First-principles data

CaRuO₃ (calcium ruthenium trioxide) (#167), (112̄0) slab, slab thickness = 8.2 Å by DFT (PBEsol) => surface energy 1.24 J/m²
zirconium bismuth oxide Zr₂BiO₂ (#139), (101) slab, slab thickness = 3.5 Å by rMS-RPBEl (remark: doubtful: it includes the strain energy of another functional's geometry) => surface energy 1.02 J/m²
Mg4ZrZn5 (P4/mmm), (110) surface, 6.8 Å film by DFT (PBEsol) => surface energy 1.04 J/m²
Sc-Ir-Co-In compound ScIrCoIn (#216), (110) slab, slab thickness = 6.7 Å by r2SCAN+rVV10 => surface energy 2.04 J/m²